First-principles data

free-standing (-111) slab of monoclinic (P21/c) ZrO2 with 5 cation layers, after adsorption of 2 H2O per 44 Å² on each of the two surfaces; r2SCAN+rVV10 (remark: the same calculation in HSE06 missed its lab check; sensitive to the arrangement of H; the k-mesh can miss a band edge); depth of the bulk valence band maximum below the average of the two surface vacuum levels 6.62 eV
a free-standing (-111) film of 6 cation layers cut from monoclinic (P21/c) HfO2, 2×1 cell, bare; r2SCAN+rVV10 (remark: the same calculation in HSE06 missed its lab check; the k-mesh can miss a band edge); depth of the bulk valence band maximum below the average of the two surface vacuum levels 7.29 eV
a free-standing (110) film of 6 cation layers cut from tetragonal (P42/nmc) Hf0.5Zr0.5O2, indexed on a 3.6 × 3.6 × 5.2 Å cell, Hf and Zr in alternate planes, with 2 HCl taken up on each face per 26 Å² cell; r2SCAN+rVV10 (remark: not checked against measurements; it may have no barrier to the lower form; sensitive to the arrangement of H; only metastable; the k-mesh can miss a band edge); ionisation energy (mean of both faces) 8.09 eV; E_vac − E_CBM averaged over both faces 4.12 eV; calculated band gap E_g (counting any surface states) 4.0 eV
free-standing slab model of the anatase (I41/amd) TiO2 (001) surface containing 6 cation layers, 2×2 cell, with 3 × (O replaced by 2 F) on each face per 57 Å² cell; r2SCAN+rVV10 (remark: the same calculation in HSE06 missed its lab check; the k-mesh can miss a band edge); depth of the bulk valence band maximum below the average of the two surface vacuum levels 8.98 eV
freestanding (0001)-oriented film of wurtzite GaN (P63mc, 2 cation layers thick), 3 each of F⁻ and H⁺ adsorbed on the positive and negative surfaces, respectively, per 2×2 cell of 35 Å²; r2SCAN+rVV10 (remark: not checked against measurements; sensitive to the arrangement of H; the k-mesh can miss a band edge); ionization energy (IE) of the surface toward which the polarization points 7.17 eV; ionization energy (IE) at the face with negative polarization charge 4.24 eV; electron affinity (positive polarization face) 4.71 eV; E_ea (negatively polarised face) 1.79 eV; calculated band gap E_g (counting any surface states) 2.5 eV